DFT results

r²SCAN predicts that chlorine atom replacing iridium at the Σ3 [1-10](112) symmetric tilt grain boundary in IrAl of CsCl type (substituting for Ir 0.7 Å from the boundary plane, one solute atom per 0.88 nm²) (remark: not checked against measurements) has a segregation energy relative to a substitutional site in bulk IrAl (negative = favorable segregation) of -1.30 eV. RPBE gives substitutional S on Ir sites at the IrAl(110)/TaN(0001) interface (WC-type TaN, Ta-terminated) (one solute atom per 1.14 nm², matched at 9:16 surface cells, rotated by 5.9°, TaN strained by -0.4% and -4.2%) (remark: not checked against measurements; an idealized interface, with no sites tried inside the TaN) a ΔE_seg for the lowest-energy segregation site, bulk IrAl substitutional reference (negative = attractive) of -1.70 eV.